- Sc5Pt4Ge6 (Immm): r2SCAN, from the optical spectrum plasma energy of the free electrons 2.23 eV
- Ga2ZnGeN4 (Pmn21), temperature: 600, bands: hse06, carriers: holes, doping: 19: AMSET without the carriers' screening of phonons (r2SCAN's bands fitted to HSE06's, with spin-orbit coupling) mobility of holes at 600 K by AMSET 9 cm²/(V s), mobility of holes at 600 K by AMSET along the second-best axis 9 cm²/(V s), share of polar phonons in the pure crystal's scattering of holes at 600 K 94 %, rate at which polar phonons scatter holes in the pure crystal at 600 K 120.2 per ps, mobility with 10¹⁹ holes per cm³ at 600 K by AMSET 7 cm²/(V s), conductivity with 10¹⁹ holes per cm³ at 600 K by AMSET 11 S/cm
- Al2Os2ThB (P4/mmm): r2SCAN density 11.36 g/cm³, energy above competing phases 17 meV/atom, cohesive energy 6.51 eV/atom, states at Fermi level 0.52 per eV per atom
- ThCr2Si2-type Ni2KSe2 (I4/mmm): r2SCAN, with independent particles film's extinction coefficient k at 248 nm 1.26, film's refractive index n at 248 nm 2.26
- Ba3SiO5 (I4/mcm): r2SCAN bulk modulus 83 GPa
- BeZnSi2N4 (I-4): DD-r2SCANH with spin-orbit coupling excess of the least direct gap over the band gap by DD-r2SCANH 0.17 eV
- Ag8Pd4Sr (I4/mmm): r2SCAN, with independent particles film's extinction coefficient k at 365 nm 2.25, film's refractive index n at 365 nm 1.61
- TbLa6Se8 (Fm-3m): r2SCAN+rVV10 formation energy -2.27 eV/atom